Simulation summary

tetragonal LaPd6In (P4/mmm), neutral Pd vacancy (V_Pd) (next to 2 In, 2 La and 8 Pd), 32-atom supercell, referenced to the pure elements | PET-OMat-S (machine-learned potential) | defect formation energy 1.05 eV
rhombohedral InAl2BAs4 (R3m), neutral B vacancy (V_B), 32-atom supercell, referenced to the pure elements | MS-B86bl (remark: doubtful: it includes the strain energy of another functional's geometry) | defect formation energy -0.82 eV